1. titanium diselenide (space group P6_3mc), +1.6% biaxial strain in (0001), no Poisson relaxation: optB88-vdW density of electronic states g(E) within roughly 0.2 eV on either side of the Fermi level 0.326 states/eV per atom, strain energy Es 4.783 meV/atom, average in-plane stress (σxx + σyy)/2 (tensile > 0) 2.117 GPa
2. ZrAgGa2 (space group P4/mmm), +3% biaxial strain parallel to (001): DFT-HSE06 density of electronic states g(E) within roughly 0.2 eV on either side of the Fermi level 0.299 states/eV per atom, mean Fermi velocity ⟨vF⟩ 7.762 10⁵ m/s, average in-plane stress (σxx + σyy)/2 (tensile > 0) 4.088 GPa
3. TiTaMo2 (space group F-43m): vdW-DF3-opt2 density of electronic states g(E) within roughly 0.2 eV on either side of the Fermi level 1.086 states/eV per atom, mean Fermi velocity ⟨vF⟩ 5.227 10⁵ m/s
4. SrIr2As2 (space group I4/mmm): DFT-PBEsol density of electronic states g(E) within roughly 0.2 eV on either side of the Fermi level 0.416 states/eV per atom, arithmetic mean of the Voigt and Reuss shear moduli 25.97 GPa, VRH Young's modulus 71.76 GPa, c11 206.2 GPa, c12 97.31 GPa, c13 63.57 GPa
5. Ti4RhCu3 (space group P4mm): DFT-HSE06 density of electronic states g(E) within roughly 0.2 eV on either side of the Fermi level 0.477 states/eV per atom
6. K2Ag4BiAs (space group Pmm2): DFT-PBEsol density of electronic states g(E) within roughly 0.2 eV on either side of the Fermi level 0.071 states/eV per atom, arithmetic mean of the Voigt and Reuss shear moduli 9.75 GPa, VRH Young's modulus 25.41 GPa, Hill-averaged Poisson ratio 0.303, polycrystalline longitudinal sound velocity 2.394 km/s, vt (polycrystal) 1.272 km/s
7. B2 ruthenium aluminide, [001], [110] shear strain component = +4.5%: optB88-vdW density of electronic states g(E) within roughly 0.2 eV on either side of the Fermi level 0.811 states/eV per atom, mean Fermi velocity ⟨vF⟩ 5.424 10⁵ m/s, strain energy Es 9.916 meV/atom, tangential stress 5.175 GPa
8. CaAlNi4 (space group F-43m): LAK density of electronic states g(E) within roughly 0.2 eV on either side of the Fermi level 0.715 states/eV per atom